First-principles data

Within r²SCAN, tetragonal CuRhZr4 (P4/mmm, no. 123) is found to have a Zr–Rh nearest-neighbor distance of 2.84 angstrom and a Zr–Cu nearest-neighbor distance of 2.87 angstrom.

tetragonal PbSr4Cl10 (I4/m, no. 87) was studied in r²SCAN+rVV10, where its Pb–Cl nearest-neighbor distance equals 3.01 angstrom and its Sr–Cl nearest-neighbor distance equals 3.01 angstrom.